Computed values

Ta2Nb3Ni (space group R-3m)
functional: HSE12
V/N: 17.0 Å^3/atom